Simulation summary

RuCo2NiSi8 in R3m, #160, (0001) biaxial strain, ε = +2.25% by PBE (remark: doubtful) -> strain energy 11.37 meV atom⁻¹
ordered AlTa0.5Nb0.5O4 in Cm, #8, (010) biaxial strain, ε = -2.4% by PBE -> strain energy 16.81 meV atom⁻¹, direction-averaged in-plane stress σip (positive for tension) -9.470 GPa
cubic SrTiO3, (111) biaxial strain, ε = -1% by PBE -> strain energy 2.949 meV atom⁻¹, direction-averaged in-plane stress σip (positive for tension) -3.641 GPa
Hf2TiS3Se3 in Cm, #8, (001) biaxial strain, ε = +0.75% by rev-vdW-DF2 -> strain energy 1.052 meV atom⁻¹, direction-averaged in-plane stress σip (positive for tension) 1.109 GPa
RuIn3 in P42/mnm, +3.6% biaxial strain in the (001) plane by r2SCAN -> strain energy 24.52 meV atom⁻¹, direction-averaged in-plane stress σip (positive for tension) 4.676 GPa
ordered Hf0.5Ti0.5O2 in C2/m, #12, (001) biaxial strain, ε = +1.2% by MACE-MPA-0 (machine-learned potential) -> strain energy 2.700 meV atom⁻¹, direction-averaged in-plane stress σip (positive for tension) 2.753 GPa
tetragonal SrHfO3 in I4/mcm, #140, (001) biaxial strain, ε = -1.6% by PET-MAD-S 1.6+D3(BJ) (machine-learned potential) -> strain energy 6.969 meV atom⁻¹, direction-averaged in-plane stress σip (positive for tension) -5.250 GPa
TiMo2NiSi4 in Pm, #6, ε_[100] = -2%, uniaxial by SevenNet-0 (machine-learned potential) (remark: doubtful: it relaxed to a cell whose proportions differ from the given one's by over 8%) -> strain energy 2.029 meV atom⁻¹, uniaxial normal stress (compression negative) -2.237 GPa
ordered Mg0.25Zn0.75O in P3m1, #156, (0001) biaxial strain, ε = -1% by PBE -> strain energy 1.704 meV atom⁻¹, direction-averaged in-plane stress σip (positive for tension) -2.112 GPa
Ge2SSe, sheet, +1.2% biaxial strain in its plane by PBE -> strain energy 1.419 meV atom⁻¹, mean in-plane 2D stress (positive = tensile) 0.580 N/m
ordered Sn0.5Si0.125Ge0.375 in P3m1, #156, (0001) biaxial strain, ε = -1.5% by PET-MAD-S 1.6 (machine-learned potential) -> strain energy 4.209 meV atom⁻¹, direction-averaged in-plane stress σip (positive for tension) -1.584 GPa
BeGa2O4 in P21/m, +1.2% biaxial strain in the (001) plane by r2SCAN -> strain energy 2.295 meV atom⁻¹, direction-averaged in-plane stress σip (positive for tension) 2.712 GPa
hcp Zr, (0001) biaxial strain, ε = -2.4% by r2SCAN (remark: doubtful) -> strain energy 15.09 meV atom⁻¹
PbFCl-type ZrOS, (001) in-plane biaxial strain of +2%, no out-of-plane cell relaxation by SevenNet-l3i5 (machine-learned potential) -> strain energy 13.28 meV atom⁻¹, direction-averaged in-plane stress σip (positive for tension) 7.256 GPa
HfSiS in P4/nmm, #129, (001) in-plane biaxial strain of +2%, no out-of-plane cell relaxation by PBEsol -> strain energy 14.01 meV atom⁻¹, direction-averaged in-plane stress σip (positive for tension) 6.614 GPa
Pb2MgS2Se in P-3m1, #164, (0001) in-plane biaxial strain of +3%, no out-of-plane cell relaxation by r2SCAN+rVV10 -> strain energy 17.25 meV atom⁻¹, direction-averaged in-plane stress σip (positive for tension) 3.658 GPa
hexagonal diamond Si, ε_[1-100] = -1%, uniaxial by PW91 -> strain energy 1.074 meV atom⁻¹, uniaxial normal stress (compression negative) -1.672 GPa
layered LiNiO2, (0001) biaxial strain, ε = +3.6% by SevenNet-0 (machine-learned potential) -> strain energy 16.30 meV atom⁻¹, direction-averaged in-plane stress σip (positive for tension) 8.278 GPa
K2TiF6 in P-3m1, #164, sheared by +1.5% between the [11-20] and [1-100] axes by PBEsol -> strain energy 0.200 meV atom⁻¹, shear stress σs 0.270 GPa
ordered HgSe0.8Te0.2 in I-4m2, #119, ε_[001] = -3%, uniaxial by r2SCAN -> strain energy 1.651 meV atom⁻¹, uniaxial normal stress (compression negative) -0.540 GPa
B2 AuMg in Pm-3m, +3.6% uniaxial strain along [001] by PBE (remark: doubtful) -> strain energy 3.333 meV atom⁻¹
Ca3Cu2O4Cl2 in I4/mmm, #139, +2.4% uniaxial deformation along [001], cell otherwise fixed by PET-OMat-S (machine-learned potential) -> strain energy 0.874 meV atom⁻¹, uniaxial normal stress (compression negative) 0.742 GPa
ordered W0.5Mo0.5Al5 in P312, #149, ε_[1-100] = +0.5%, uniaxial by PET-MAD-S 1.6 (machine-learned potential) -> strain energy 0.214 meV atom⁻¹, uniaxial normal stress (compression negative) 0.931 GPa
β-CuCl, ε_[1-100] = +2%, uniaxial by PET-OMat-S+D3(BJ) (machine-learned potential) -> strain energy 0.563 meV atom⁻¹, uniaxial normal stress (compression negative) 0.492 GPa
Si2GeSn in Pmma, -0.8% uniaxial strain along [100] by GFN1-xTB (tight binding) -> strain energy 0.521 meV atom⁻¹, uniaxial normal stress (compression negative) -0.529 GPa